Calculated properties

compound, case, method, remark, upper edge of the ALD window within the scanned range of 50 to 400 °C [°C]
"thermal atomic layer deposition of nickel on Ni(111) from Ni(dmap)2 and N2H4, dosed in that order", "doses: 10 Pa for 2 s then 100 Pa for 10 s, with 5 s purges, dmap: 1-dimethylamino-2-propoxide", a mean-field microkinetic model on optB88-vdW//rev-vdW-DF2 (worse than guessing on published processes), "this model missed its lab check; the model has no sink for the precursor's carbon, so any that stays limits growth; no sign that the precursor is stable; saturation is unsure, as dense layers rebuild the surface", 300
"thermal ALD of Rh on Rh(211) using sequential Rh(acac)(cod), O2 and H2 pulses", "doses: 10 Pa for 2 s then 100 Pa for 10 s then 100 Pa for 10 s, with 5 s purges, acac: acetylacetonate, cod: 1,5-cyclooctadiene", a mean-field microkinetic model on rev-vdW-DF2 (worse than guessing on published processes), "this model missed its lab check; every site acts as a step edge in the model; the precursor already loosens a ligand as it lands; the model has no sink for the precursor's carbon, so any that stays limits growth; no sign that the precursor is stable; saturation is unsure, as dense layers rebuild the surface; the precursor may go on decomposing, so the real window may end far lower; the film may be impure", 400